cubic Y2O3 (Ia-3), F on O's site next to a vacancy of O, charge 0, spin 1/2, about C1 symmetry, nucleus: Y with 6 O at 2.24 to 2.36 Å, 3.76 Å from the atom with the most spin; DD-PBE0 on HSE06 geometries (remark: hardly checked against measurements for such a metal; the orbital term is left out, and may be large; the isotropic part lacks core polarization); isotropic hyperfine constant a of yttrium-89 -11.7 MHz; anisotropic ⁸⁹Y hyperfine parameter b (A∥ = a + 2b) -2.05 MHz